First-principles data

* monoclinic ZrO₂, N–Ga defect pair (N_O–Ga_Zr), charge -1, spin 1/2, on the O site with 3 Zr at a mean 2.09 Å, about C1 symmetry, nucleus: Zr with 6 O at 2.05 to 2.30 Å and 1 N at 2.21 Å, 2.21 Å from the atom with the most spin: PBEsol on HSE06 geometries (remark: this charge is never the stable one; the isotropic part lacks core polarization) axial hyperfine parameter b of ⁹¹Zr (defined by A∥ = a + 2b) 0.44 MHz